formula & space group & functional & remark & relative energy vs. the R-3c polymorph [meV atom⁻¹] \\
\hline
ferroelectric LiNbO3 & - & r2SCAN & doubtful: it includes the strain energy of another functional's geometry & -32.58 \\
CaIrO3-type Ga2O3 & - & MACE-MPA-0 (machine-learned potential) & - & 238.0 \\
Sc2O3 & P-3m1 & PBE & doubtful: it includes the strain energy of another functional's geometry & 93.51 \\
YAlO3 & No. 140 & PBEsol & - & 19.59 \\
CuNbO3 & C2/m & SevenNet-0 (machine-learned potential) & - & -18.92 \\
LaGaO3 & No. 140 & PBEsol & - & 5.72 \\
YScO3 & No. 74 & WC & doubtful: it includes the strain energy of another functional's geometry & -29.04 \\
LaAlO3 & No. 74 & MACE-MPA-0 (machine-learned potential) & - & 0.10 \\
LuAlO3 & No. 194 & PBE & - & -23.10 \\